Task: estimate the DFT (PBEsol) result for GeSi3 [P-4m2] (-1% biaxial strain in the (100) plane).
Answer: energy relative to the unstrained structure 2.603 meV/atom and average in-plane stress (tensile positive) -2.017 GPa

Q: What does DFT (PBEsol) give for Y₆ScGaN₈ [P2/m, no. 10] (under biaxial strain of -2.4% in the (001) plane)?
A: The V/N is 12.9 Å3/atom.

In the lab, Mg0.5Zn0.5O (alloy) shows a band gap of 4.5 eV (film, metastable solid solution).
Q: What does DFT (PBE) give for MgZnO2 [R-3m]?
A: The computed Eg is 2.66 eV.

Task: estimate the SCAN result for BaPd₂CSe [P4mm, no. 99] (under biaxial strain of +2% in the (100) plane).
Answer: electronic DOS in a window of about ±0.2 eV centered on the Fermi energy 0.339 states/eV per atom